We ran B2GP-PLYP-D3(BJ)//ωB97X-D3(BJ) on the gas-phase dissociation SiBr(OMe) → SiBr + OCH3 (remark: not checked against measurements) and found that its bond dissociation energy at 0 K is 4.75 eV.

We ran DD-PBE0 on HSE06 geometries on a N–vacancy defect pair (N_{O}–V_{O}) in zincite (ZnO) (charge 0, spin 1/2, about Cs symmetry, nucleus: Zn with 3 O at 1.94 to 1.95 Å, with the most spin, mean of 2 alike) (remark: this charge is never the stable one) and found that its C_Q(⁶⁷Zn) is 38.5 MHz and its spin density integrated over the atom's Voronoi cell is 0.183 electrons.

We ran r²SCAN-D4//ωB97X-D3(BJ) on the gas-phase dissociative ionization e⁻ + SnMe3(NCO) → SnMe2(NCO)⁺ + CH3 + 2 e⁻ (remark: not checked against measurements) and found that its minimum energy thermochemically required for the reaction at 0 K is 9.68 eV.

We ran r²SCAN+rVV10//rev-vdW-DF2 on Al(CH3)Cl2* → Al(CH3)Cl* + Cl* on Ru(0001) (remark: this method puts whole depositions too far uphill; a bond is so stretched that an adsorbate may be little more than its pieces) and found that its reaction energy with each species adsorbed separately is -0.11 eV.

When the reaction C3H9Si* + H2O → C3H10OSi + H* at a full inhibitor layer of methoxytrimethylsilane (bound by SiMe3(OMe) + H* → SiC3H9* + CH4O; 2.5 per nm²) on amorphous HfO2 with 6.7 OH per 100 Å² of surface (1.19 nm² supercell) is calculated with rev-vdW-DF2//r²SCAN+rVV10 (remark: r2SCAN+rVV10 missed its lab check on layers' densities and losses; one patch of a glass that a learned potential made), the ΔE‡ (from the adsorbed state) is 2.03 eV, the energy of the transition state with respect to the separated reactants is 1.18 eV, the energy of the adsorbed products relative to the separated reactants is -0.21 eV, the energy of the separated products relative to the separated reactants is 0.41 eV and the by-product desorption energy is 0.62 eV.

When CH2OH* → CHOH* + H* on Mo(321) is calculated with r²SCAN+rVV10//rev-vdW-DF2 (remark: not checked against measurements), the reaction energy with each species adsorbed separately is -0.11 eV.

When the clean Al(110) surface after uptake of 4.4 S atoms/nm² (0.90 nm² surface cell) is calculated with r²SCAN+rVV10 (remark: a rebuilt layer, which a real surface needn't reach; from a provisional projection), the average S–Al ICOHP of added S bonded to 4 Al is -3.36 eV and the average covalent bond order ICOBI between S and Al for newly added S bonded to 4 Al is 0.49.

We ran r²SCAN on a Co interstitial defect (Co_{i}) in TaC (space group Fm-3m, No. 225) and found that its Bader charge on Co is 0.04 e, its local magnetic moment on Co is 0.0 μ_B, its defect relaxation volume is 14.8 Å3, its closest Co-C contact is 1.94 Å and its closest Co-Ta contact is 2.26 Å.

We ran r²SCAN + Landauer transport on Co at the Σ7 (321)[-111] symmetric tilt grain boundary in bcc W (substituting for W, 5.32 solute atoms per nm²) (remark: this method missed its lab check on pure metals' clean boundaries; the solute changed the boundary's structure; what a magnetic solute adds depends strongly on the functional; the functionals differ on the solute's moment; may not be converged) and found that its spin-resolved specific resistance (spin up) is 3.14 fΩ m² and its RA_↓ is 2.96 fΩ m².

We ran RPBE//rev-vdW-DF2 on CH3CH2C adspecies on the Al termination of Al3Ta(110) (remark: the same calculation in rev-vdW-DF2 missed its lab check) and found that its formation energy w.r.t. CH4(g) + H2(g) is 3.48 eV.

When CaAuBi (space group F-43m) (r2SCAN structure) is calculated with r²SCAN with spin–orbit coupling + Boltzmann transport with a constant mean free path (remark: the same calculation in r2SCAN missed its lab check; without dispersion, so weakly bound layers or chains may lie too far apart), the normal Hall coefficient at 295 K (low field, negative for n-type conduction) is -75.4 ×10⁻¹⁰ m³/C.

When the band of the Hf-N stretch of N bonded to two C and Hf (mixed with the rock of CH3 bonded to N; skeletal bend at N bonded to two C and Hf; the 2nd highest in wavenumber of 3 such; one mode per cell) at the reacting site after the step O-H* + Hf(NEtMe)4 → O-Hf(NEtMe)3* + HNEtMe on OH/H-terminated Ge(100)-(2×1) (one of each per dimer, all OH on the same side of the dimer row) (cell area 1.3 nm²) is calculated with rev-vdW-DF2 (remark: the product may have lower forms), the harmonic frequency is 503 cm^-1.

We ran HSE06-D3(BJ)//r²SCAN+rVV10 with a CCSD(T) cluster correction on the reaction SiH2CH3* + H* → SiH2* + CH4(g) (elimination from an adsorbed fragment; the group's CH3 leaves with the other site's H) at two bonded surface atoms (Si-SiH2CH3 and Si-H) on otherwise H-covered Si(110) (1.25 nm² cell) (remark: not checked against measurements; the path's product lies well above the lowest) and found that its reaction energy (to the adsorbed products, before desorption) is 2.53 eV.

We ran LDA on r²SCAN+rVV10 geometries on a freestanding Hf0.5Zr0.5O2 membrane with (011) faces and 8 cation layers, derived from the polar oIII polymorph (Pca2_1) (polar direction c, Hf/Zr/Hf/Zr plane sequence, per 37 Å² cell the positive face gains 1 Cl⁻ and the negative face an equal number of H⁺) (remark: not checked against measurements; rough, as the bare film leaves this phase) and found that its reaction energy relative to the bare film per pair of charges added to the surfaces, with uptake of HCl (negative if favorable) is -1.643 eV.

We ran harmonic transition-state theory on optB88-vdW//rev-vdW-DF2 on SiHCl(a) → SiCl(a) + H(a) on the Si-terminated (110) face of Mo3Si (remark: the same calculation in rev-vdW-DF2 missed its lab check on barriers) and found that its decadic logarithm of the forward rate coefficient in s⁻¹ at 200 °C is 10.3, its decadic logarithm of the forward rate coefficient in s⁻¹ at 300 °C is 10.8 and its decadic logarithm of the forward rate coefficient in s⁻¹ at 400 °C is 11.2.

When an O atom (bonded to 2 Ga and 1 Zn; 2.82 Å from the defect) at interstitial H (charge -1; as H on metal; nearest metals Ga at 1.6 Å, Zn at 2.1 Å, Ga at 2.7 Å, Ga at 3.1 Å and Ga at 3.2 Å) in amorphous multicomponent oxide with In, Ga and Zn cations in a mole ratio of 1:2:1 is calculated with r²SCAN (remark: not checked against measurements; a learned potential made the glass; usually not the lowest form at this charge; includes a lasting rearrangement of the glass; without the cell's charged background, about 0.2 eV higher per unit of positive charge; with the core hole its sign may differ), the initial-state O 1s core-level binding energy shift relative to the O average in the defect-free film is -1.00 eV and the O 1s binding energy shift without final-state effects, relative to the same atom in the absence of the defect is -0.06 eV.

We ran r²SCAN on a Zn atom (bonded to 3 O and 1 H; to 4 O without the defect; 1.71 Å from the defect) at an O vacancy holding two H (charge 0; as two H on metals; the missing O was bonded to 1 In and 3 Zn; nearest metals Zn at 1.9 Å, Zn at 2.1 Å, Zn at 2.3 Å, In at 2.6 Å and Zn at 3.1 Å) in amorphous multicomponent oxide with In, Ga and Zn cations in a mole ratio of 1:1:4 (remark: not checked against measurements; a learned potential made the glass; with the core hole its sign may differ) and found that its initial-state Zn 1s core-level binding energy shift relative to the Zn average in the defect-free film is 0.41 eV and its Zn 1s binding energy shift without final-state effects, relative to the same atom in the absence of the defect is 0.57 eV.

We ran optB88-vdW//r²SCAN+rVV10 on the reaction CoCp2 → Co(C5H5)* + C5H5* (CoCp2 = bis(cyclopentadienyl)cobalt) on Cu2O(100) with bridging OH at an areal density of 5.6/nm², standing in for copper's native oxide (1.43 nm² supercell) (remark: r2SCAN+rVV10 missed its lab check on barriers; a higher saddle may lie on the way; a lower path may exist; a spin crossing wasn't calculated; its electronic state is in doubt) and found that its ΔE‡ (from the adsorbed state) is 2.23 eV and its energy of the transition state with respect to the separated reactants is 1.42 eV.

When the reaction O-H* + MoO2Cl2 → O-MoO2Cl* + HCl at a full inhibitor layer of hexamethyldisilazane (bound by SiMe3(NHSiMe3) + H* → SiC3H9* + SiC3H11N; 2.8 per nm²), less one molecule per cell, on amorphous SiO2 with 4.1 OH per nm² (1.45 nm² cell) is calculated with rev-vdW-DF2//r²SCAN+rVV10 (remark: not checked against measurements; one patch of a glass that a learned potential made; the slab has a lower form), the energy of the transition state with respect to the separated reactants is 0.34 eV, the ΔE‡ (from the adsorbed state) is 0.79 eV, the energy of the adsorbed products relative to the separated reactants is -0.17 eV and the energy of the separated products relative to the separated reactants is 0.20 eV.

When diffusion of Ge along the Σ9 (221)[1-10] symmetric tilt grain boundary of fcc Au is calculated with PBEsol (remark: the same calculation in r2SCAN missed its lab check), the Q ∥ [1-10] (incl. any defect formation) is 0.69 eV and the Q ∥ [11-4] (incl. any defect formation) is 0.82 eV.

When the bond scission of adsorbed Ni(CH2CHCH2)(CH2CHCH) that gives Ni(CH2CHCH2)* and CH2CHCH* on the Si-terminated (111) surface of NiSi2 is calculated with harmonic transition-state theory on RPBE//rev-vdW-DF2, the decadic logarithm of the forward rate coefficient in s⁻¹ at 200 °C is 11.0, the decadic logarithm of the forward rate coefficient in s⁻¹ at 300 °C is 11.3, the decadic logarithm of the forward rate coefficient in s⁻¹ at 400 °C is 11.6 and the log10 of the reverse rate coefficient in s⁻¹ per surface site at 300 °C, for unit coverages of the reacting species is 5.6.

When the reaction H* + H* → H2(g) (recombinative desorption) at the two atoms of the upper terrace's last dimer (Ge-H and Ge-H) on H-passivated Si(001)-(2×1) with rebonded SB step edges (4.73 nm² surface cell) is calculated with rev-vdW-DF2//r²SCAN+rVV10 (remark: r2SCAN+rVV10 missed its lab check on barriers), the E_a is 1.79 eV and the activation energy of the reverse reaction starting from the adsorbed products is 0.73 eV.

When an In atom (with a share of the trapped electrons; neighbours O at 2.15, 2.23 and 2.29 Å; nearest metal Zn at 2.72 Å; 3.75 Å from the defect) at interstitial H (charge -1; as a hydroxyl; nearest metals Zn at 2.5 Å, In at 2.6 Å, In at 2.7 Å, In at 3.4 Å and In at 3.6 Å) in amorphous In-Ga-Zn oxide (In:Ga:Zn = 10:1:1) is calculated with r²SCAN ΔSCF (remark: not checked against measurements; a learned potential made the glass; it may ionize in a larger cell; metals trap two of the electrons, and in HSE06 such forms are almost never as stable as charge +1; includes a lasting rearrangement of the glass; without the cell's charged background, about 0.2 eV higher per unit of positive charge), the ΔBE(In 3d) relative to the In mean in the defect-free film is -0.48 eV.

We ran r²SCAN on Ge on Al's site next to a vacancy of N in wurtzite AlN (space group P63mc) (charge +2, atom: N with 3 Al at 1.91 to 1.93 Å and 1 Ge at 1.92 Å, 1.9 Å from the defect) and found that its ground-state Bader charge of N is -2.13 e and its Bader charge difference Δq of N (defective minus pristine crystal) is 0.28 e.